CaTeO3 (Pca21) / r2SCAN+rVV10 / tellurium 5s occupation number per atom: 1.3 / tellurium 5s band centre (filled states only, valence band top at zero): -7.71 eV / tellurium 5p occupation number per atom: 1.9 / tellurium 5p band centre (filled states only, valence band top at zero): -3.87 eV / oxygen 2p occupation number per atom: 5.1 / oxygen 2p band centre (filled states only, valence band top at zero): -2.16 eV
C3H3N3O2 (P2_1/c) / r2SCAN+rVV10 / nitrogen 2p occupation number per atom: 3.0 / nitrogen 2p band centre (filled states only, valence band top at zero): -5.27 eV
AuLa2Ge2 (C2/m) / r2SCAN / germanium 4s occupation number per atom: 1.4 / centre of gravity of the occupied Ge 4s states with respect to the Fermi energy: -8.61 eV / germanium 4p occupation number per atom: 2.9 / centre of gravity of the occupied Ge 4p states with respect to the Fermi energy: -2.56 eV
Y6BaSi3B6O24F2 (P3m1) / r2SCAN / boron 2p occupation number per atom: 1.0 / boron 2p band centre (filled states only, valence band top at zero): -5.04 eV / oxygen 2p occupation number per atom: 5.0 / oxygen 2p band centre (filled states only, valence band top at zero): -2.46 eV / fluorine 2p occupation number per atom: 5.6 / fluorine 2p band centre (filled states only, valence band top at zero): -3.27 eV
C14H18O2 (P-1) / r2SCAN+rVV10 / carbon 2p occupation number per atom: 2.9 / carbon 2p band centre (filled states only, valence band top at zero): -4.67 eV / hydrogen 1s occupation number per atom: 0.7 / hydrogen 1s band centre (filled states only, valence band top at zero): -5.01 eV / oxygen 2p occupation number per atom: 4.6 / oxygen 2p band centre (filled states only, valence band top at zero): -3.43 eV
AgY2Ge (Amm2) / r2SCAN / yttrium 4d occupation number per atom: 2.0 / centre of gravity of the occupied Y 4d states with respect to the Fermi energy: -2.03 eV / silver 4d occupation number per atom: 9.7 / centre of gravity of the occupied Ag 4d states with respect to the Fermi energy: -5.48 eV / germanium 4s occupation number per atom: 1.4 / centre of gravity of the occupied Ge 4s states with respect to the Fermi energy: -8.54 eV
Sn2Ca5As6 (Pbam) / r2SCAN+rVV10 / tin 5s occupation number per atom: 1.3 / tin 5s band centre (filled states only, valence band top at zero): -8.33 eV / tin 5p occupation number per atom: 2.4 / arsenic 4s occupation number per atom: 1.7 / arsenic 4s band centre (filled states only, valence band top at zero): -10.29 eV / arsenic 4p occupation number per atom: 4.4
Zn2AuIr (Cmmm) / r2SCAN / iridium 5d occupation number per atom: 8.5 / centre of gravity of the occupied Ir 5d states with respect to the Fermi energy: -2.38 eV / gold 5d occupation number per atom: 9.8 / centre of gravity of the occupied Au 5d states with respect to the Fermi energy: -5.32 eV / zinc 3d occupation number per atom: 10 / centre of gravity of the occupied Zn 3d states with respect to the Fermi energy: -7.46 eV
barium tetragermanate (P321) / r2SCAN / barium 5p occupation number per atom: 5.9 / barium 5p band centre (filled states only, valence band top at zero): -10.01 eV / germanium 4s occupation number per atom: 0.6 / germanium 4s band centre (filled states only, valence band top at zero): -7.19 eV / germanium 4p occupation number per atom: 1.0 / germanium 4p band centre (filled states only, valence band top at zero): -4.02 eV
BaSi (Pnma) / r2SCAN / barium 5p occupation number per atom: 6.0 / centre of gravity of the occupied Ba 5p states with respect to the Fermi energy: -14.07 eV / silicon 3p occupation number per atom: 3.6 / centre of gravity of the occupied Si 3p states with respect to the Fermi energy: -2.29 eV
C16H16Ag2F6N2O6S4 (P-1) / r2SCAN+rVV10 / nitrogen 2p occupation number per atom: 3.6 / nitrogen 2p band centre (filled states only, valence band top at zero): -5.15 eV / hydrogen 1s occupation number per atom: 0.7 / hydrogen 1s band centre (filled states only, valence band top at zero): -6.08 eV / sulfur 3p occupation number per atom: 2.7 / sulfur 3p band centre (filled states only, valence band top at zero): -4.77 eV
Ag6SF5 (C2/m) / r2SCAN / silver 4d occupation number per atom: 9.8 / centre of gravity of the occupied Ag 4d states with respect to the Fermi energy: -2.55 eV / sulfur 3p occupation number per atom: 4.7 / centre of gravity of the occupied S 3p states with respect to the Fermi energy: -3.72 eV / fluorine 2p occupation number per atom: 5.7 / centre of gravity of the occupied F 2p states with respect to the Fermi energy: -4.24 eV